| crystal | system | functional | remark | log10 of the reaction probability per collision from the gas (300 °C, if the layer doesn't block it) |
|---|---|---|---|---|
| elementary step CH3CH2I* ⟶ C2H5* + I* on a Ru(0001) surface precovered with 2,4-dimethylpentadienyl (C7H11) at 1.3 nm⁻² | 1.59 nm² cell, dmpd: 2,4-dimethylpentadienyl | harmonic transition-state theory on optB88-vdW//rev-vdW-DF2 | the same calculation in rev-vdW-DF2 missed its lab check on clean surfaces' barriers; any barrier to entering the layer is left out; further bonds break past the saddle | 0.0 |
| elementary step HCOOH* → HCO* + OH* on Mo(321) at an Br precoverage of 6.3 nm⁻² | A = 1.11 nm² | harmonic transition-state theory on r²SCAN+rVV10//rev-vdW-DF2 | the same calculation in rev-vdW-DF2 missed its lab check on clean surfaces' barriers; any barrier to entering the layer is left out | 0.0 |